At the r²SCAN level, KRhHfS3 in P21/m shows a minimum rhodium–sulfur bond distance d_min of 2.31 Å, a minimum hafnium–sulfur bond distance d_min of 2.50 Å and a minimum potassium–sulfur bond distance d_min of 3.14 Å. According to r²SCAN+U, MnTiTeO6 in P-31c has a minimum tellurium–oxygen bond distance d_min of 1.93 Å, a minimum titanium–oxygen bond distance d_min of 1.97 Å and a minimum manganese–oxygen bond distance d_min of 2.24 Å. According to r²SCAN, Mn5Cr2N2 in C2/m has a minimum manganese–nitrogen bond distance d_min of 1.92 Å and a minimum chromium–nitrogen bond distance d_min of 1.93 Å. At the r²SCAN level, Ni5B16 in Pmma shows a nearest-neighbour B–B distance of 1.63 Å and a minimum nickel–boron bond distance d_min of 1.99 Å. At the r²SCAN level, In8CoCe2 in P4/mmm shows a minimum cobalt–indium bond distance d_min of 2.74 Å, a nearest-neighbour In–In distance of 2.87 Å and a minimum cerium–indium bond distance d_min of 3.27 Å. At the r²SCAN+rVV10 level, α-MnTe shows a minimum manganese–tellurium bond distance d_min of 2.89 Å. According to r²SCAN, Al4AuRuY2 in Amm2 has a minimum ruthenium–aluminum bond distance d_min of 2.56 Å, a minimum gold–aluminum bond distance d_min of 2.62 Å, a minimum yttrium–ruthenium bond distance d_min of 2.87 Å and a minimum yttrium–gold bond distance d_min of 2.94 Å. According to r²SCAN+rVV10, Cs4As2O5 in Cm has a minimum arsenic–oxygen bond distance d_min of 1.73 Å and a minimum cesium–oxygen bond distance d_min of 2.90 Å. At the r²SCAN level, GaFe3Ti2 in P63/mmc shows a nearest-neighbour Fe–Fe distance of 2.34 Å, a minimum iron–gallium bond distance d_min of 2.46 Å and a minimum titanium–iron bond distance d_min of 2.83 Å. At the r²SCAN level, TiVMoIr in F-43m shows a minimum titanium–iridium bond distance d_min of 2.66 Å, a minimum titanium–molybdenum bond distance d_min of 2.66 Å and a minimum vanadium–molybdenum bond distance d_min of 2.66 Å. According to r²SCAN+rVV10, Bi6CaBa3Se13 in P21/m has a minimum bismuth–selenium bond distance d_min of 2.71 Å, a minimum calcium–selenium bond distance d_min of 2.95 Å and a minimum barium–selenium bond distance d_min of 3.27 Å. At the r²SCAN level, YMg2Cu4 in I4/mmm shows a nearest-neighbour Cu–Cu distance of 2.43 Å, a nearest-neighbour Mg–Mg distance of 2.66 Å and a minimum yttrium–copper bond distance d_min of 2.92 Å. At the r²SCAN level, Sc4GeC2As in P-6m2 shows a minimum scandium–carbon bond distance d_min of 2.29 Å, a minimum scandium–arsenic bond distance d_min of 2.83 Å and a minimum scandium–germanium bond distance d_min of 2.97 Å. At the r²SCAN level, Nb2Cr3Mn in P63/mmc shows a nearest-neighbour Cr–Cr distance of 2.35 Å, a minimum chromium–manganese bond distance d_min of 2.52 Å and a minimum niobium–manganese bond distance d_min of 2.85 Å. At the r²SCAN+rVV10 level, Pd3Nb4Se12 in C2/m shows a minimum palladium–selenium bond distance d_min of 2.43 Å and a minimum niobium–selenium bond distance d_min of 2.53 Å. According to r²SCAN+U, Sr2FeNbO6 in P4/mmm has a minimum niobium–oxygen bond distance d_min of 1.95 Å, a minimum iron–oxygen bond distance d_min of 2.00 Å and a minimum strontium–oxygen bond distance d_min of 2.81 Å.